DFT results

Q: What does EAM (force field) give for Fe4CoPtNi2 [P4/mmm]?
A: The elastic constant C44 is 94.43 GPa.